Simulation summary

bare Rh(111), intact adsorbed SiMe2Cl2, coverage 1.01 per nm²
functional: r2SCAN on r2SCAN+rVV10 geometries
remark: at best metastable, as a reacted form is lower
electron work function (EWF) with adsorbate: 3.62 eV

pristine W(110), intact adsorbed Si(nPr)Cl3, coverage = 0.88/nm2
functional: r2SCAN on r2SCAN+rVV10 geometries
remark: at best metastable, as a reacted form is lower
electron work function (EWF) with adsorbate: 4.00 eV